1. monoclinic Ag₂Ba₄O in P2₁/m, #11, (100)-oriented surface, 14.6 Å film: HSE06 hybrid DFT E_vac − E_F 2.24 eV
2. Sr2Au2Al in Fdd2: HSEsol calculated band gap E_g 0.00 eV
3. tetragonal Ir₂Nb₅Ta in P4̄m2, #115: GGA-PBEsol electronic density of states near the Fermi level (within about 0.4 eV) 0.731 states/eV per atom
4. monoclinic As₆Ca₃HfSc₂ in C2/m, #12: DFT-LDA (remark: doubtful: it includes the strain energy of another functional's geometry) formation energy -1.25 eV per atom
5. Fe3Al4 in C2/m, neutral Fe vacancy (next to 8 Al and 4 Fe), 42-atom cell, Al-rich: GGA-PBEsol defect formation energy 1.21 eV
6. trigonal Mo₃SSe₇W in P3m1, #156, neutral Se vacancy (VSe) (site 2 of 7), 36-atom cell, from the pure elements: HSE06 hybrid DFT (remark: doubtful: it includes the strain energy of another functional's geometry) defect formation energy 3.12 eV
7. monoclinic AuSn₃ in C2, #5, neutral Sn-on-Au antisite (SnAu), 32-atom cell, Sn-rich: optPBE-vdW (remark: doubtful: it includes the strain energy of another functional's geometry) defect formation energy 1.03 eV
8. tetragonal Pb₄SSe₄Sn in I4/m, #87, (100)-oriented surface, 4.8 Å film: r2SCAN meta-GGA CBM depth below vacuum 4.13 eV